Calculated properties

Compound; Symmetry; Case; Method; Remark; Result
V2Ta2GeSi; P4mm, no. 99; -; PBEsol+DMFT; -; "largest lasting moment of a d shell in the paramagnet 0.119 μB; largest instantaneous moment of a d shell 1.800 μB; mass enhancement of the quasiparticles 1.126"
Cu2V5Ta5; Pmma, no. 51; (2+2) SL; HSE06; -; formation energy 0.13 eV per atom
MoTeSeF; P2/m, no. 10; (1+1) SL; r²SCAN; doubtful: the cells may differ in a second way, such as a distortion that only some of them made, so their differences needn't come from the stated change; volume 18.4 Å³ per atom
Al2YLaO6; P4/mmm, no. 123; (1+1) SL; PBEsol; -; electron effective mass 0.49 electron masses
TiRu2; Cmmm; -; PBEsol; -; bulk modulus 245 GPa
Sr2SiGeO6; P4/mmm; 1 + 1 superlattice; r²SCAN; -; formation energy -2.75 eV per atom
CoRhAg; Pmm2, no. 25; -; r²SCAN; -; magnetic moment 0.99 μB per atom
Sr4Ag4AsPBi2; P3m1, no. 156; (1+1) SL; WC; -; "reflectance at 589 nm 55.01 %; refractive index at 589 nm 4.995; extinction coefficient at 589 nm 2.910; refractive index at 193 nm 1.275; extinction coefficient at 193 nm 1.862"
ZnZrHfN; Amm2, no. 38; (1+1) SL; SG4; doubtful: it includes the strain energy of another functional's geometry; formation energy -1.11 eV per atom
Au3GaTe4; I-42m; -; r²SCAN; -; volume 30.0 Å³ per atom
Ba2CPNIBr; Pm, no. 6; (2+2) SL; LDA; -; volume 30.1 Å³ per atom
Co6NbTa; P4/mmm, no. 123; (1+1) SL; PBEsol; -; formation energy -0.24 eV per atom